compound	system	functional	remark	segregation energy at the most stable site, relative to an interstitial site in bulk CuAl₂ (negative = favourable) [eV]
C interstitial at the Al-terminated θ-CuAl₂(001)–Ta-terminated WC-type TaN(0001) coincidence interphase boundary	one solute atom per 1.08 nm², matched at 3:15 surface cells, rotated by 15°, TaN strained by 0.1% and -3.7%	r2SCAN	not checked against measurements; an idealized interface, with no sites tried inside the TaN	-0.51